According to r²SCAN+U, RhFeZnO<sub>4</sub> (space group Imma, #74) has a magnetization M of 0.00 Bohr magnetons per atom.
At the r²SCAN level, Be<sub>2</sub>Ir<sub>5</sub>Hf (space group P4/mmm, #123) shows a magnetization M of 0.00 Bohr magnetons per atom.
At the r²SCAN level, Rb<sub>2</sub>InH<sub>6</sub>B (space group P2<sub>1</sub>/m, #11) shows a magnetization M of 0.00 Bohr magnetons per atom.
At the GGA-PBE level, SnMgSrS<sub>4</sub> (space group I-4, #82) shows a magnetization M of 0.00 Bohr magnetons per atom.
According to GGA-PBE, ZrAgCsSe<sub>3</sub> (space group Cmcm, #63) has a magnetization M of 0.00 Bohr magnetons per atom.
According to PBE+U, NaMnAsPO7 (space group P1) has a magnetization M of 0.00 Bohr magnetons per atom.
At the r²SCAN level, SrPr2Sc2O7 (space group I4/mmm) (remark: 4f moments left out) shows a magnetization M of 0.00 Bohr magnetons per atom.
According to r²SCAN+U+rVV10, Tb2MnSbO7 (space group Imma) (remark: 4f moments left out) has a magnetization M of 0.00 Bohr magnetons per atom.
According to r²SCAN+rVV10, chalcopyrite LiInSe2 (space group I-42d) has a magnetization M of 0.00 Bohr magnetons per atom.
According to r²SCAN+rVV10, ZrGeTe (space group P4/nmm, #129) has a magnetization M of 0.00 Bohr magnetons per atom.
At the r²SCAN level, Zn<sub>3</sub>OsHo<sub>4</sub> (space group P4/mmm, #123) (remark: 4f moments left out) shows a magnetization M of 0.00 Bohr magnetons per atom.
At the r²SCAN level, CoLa (space group R-3m, #166) shows a magnetization M of 0.98 Bohr magnetons per atom.
At the r²SCAN+U+rVV10 level, TiMgSCl<sub>3</sub> (space group Pc, #7) shows a magnetization M of 0.00 Bohr magnetons per atom.
At the GGA-PBE level, BiIn (space group P4/nmm, #129) shows a magnetization M of 0.00 Bohr magnetons per atom.
At the r²SCAN+rVV10 level, Cs2MnSnTe4 (space group Fddd) shows a magnetization M of 0.00 Bohr magnetons per atom.
At the r²SCAN level, cubic SrVO3 (space group Pm-3m) shows a magnetization M of 0.20 Bohr magnetons per atom.